We ran DFT (r2SCAN) on an O atom (bonded to 2 Ga and 2 Zn; 2.83 Å from the defect) at an O vacancy holding two H (charge 0; as two H on metals; the missing O was bonded to 2 Ga and 1 Zn; nearest metals Zn at 1.7 Å, Ga at 2.0 Å, Ga at 2.7 Å, Zn at 2.8 Å and Zn at 3.5 Å) in low-density amorphous structure of InGaZnO₄ at 5.24 grams per cubic centimetre (remark: such values missed their lab check; a learned potential made the glass; includes a lasting rearrangement of the glass) and found that its ¹⁷O C_Q is 2.45 MHz and its quadrupolar asymmetry parameter η_Q is 0.46.